[PET-OMAD-S (machine-learned potential)] MgPd₂Cu in P4/mmm (remark: doubtful: it relaxed to a cell whose proportions differ from the given one's by over 8%): mean atomic volume = 14.1 A^3/atom
[hybrid DFT (HSE06)] KNa₂P in Pmmn, (001) plane strained biaxially by +1.5%: mean atomic volume = 28.4 A^3/atom